DFT results

Crystal; Symmetry; Case; Theory; ⁶⁹Ga quadrupolar coupling constant C_Q [MHz]; Spin-up minus spin-down electron count in the atom's Voronoi cell [electrons]
wurtzite GaN; P63mc; Ga on N's site, charge -1, spin 1/2, about Cs symmetry, nucleus: Ga with 4 N at 1.92 to 1.96 Å, 4.99 Å from the atom with the most spin, mean of 2 alike; r2SCAN on HSE06 geometries; 5.82; 0.007